Simulation summary

At the r²SCAN level, tetragonal LiMgZr (P4/nmm) shows a calculated density of 3.11 g/cm^3, a decomposition energy ΔE<sub>d</sub> (compound minus competing phases) of 17 meV atom⁻¹, an atomization energy per atom of 3.01 eV atom⁻¹ and a N(E<sub>F</sub>) of 0.52 per eV per atom.

According to a fit to the RPA's screening (on r2SCAN's bands), β-ThSiO<sub>4</sub> has a screening wave vector of 1.44 Å⁻¹.

At the PBE0 level, triclinic AuSbF<sub>6</sub> (P-1) shows an E<sub>f</sub> of -1.9 eV atom⁻¹.

At the strained cells' levels (r2SCAN, without spin-orbit coupling) level, LiZn2GaS4 (I-42m) shows a valence-band deformation potential of 1.2 eV.